First-principles data

elemental silicon-I, nearest-neighbor Zn_Si–Zn_Si pair, charge -1, spin 1/2, about C2h symmetry, nucleus: Si with 4 Si at 2.36 Å, 3.84 Å from the atom with the most spin, mean of 4 alike by PBEsol on HSE06 geometries (remark: probably depends on the cell's size) => Voronoi spin population of the atom 0.010 electrons